Zr4Cd in C2/m
functional: PET-OMat-S (machine-learned potential)
E_form: -0.01 eV atom⁻¹

francium chromium sulfide FrCrS2 in R-3m, no. 166
functional: PBEsol
E_form: -0.82 eV atom⁻¹

As5BiSe6Te3 in P3m1, no. 156
functional: rev-vdW-DF2
E_form: -0.08 eV atom⁻¹

hafnium tin platinum selenide HfSnPt2Se8 in C2/m, no. 12
functional: LDA
remark: doubtful: it includes the strain energy of another functional's geometry
E_form: -0.57 eV atom⁻¹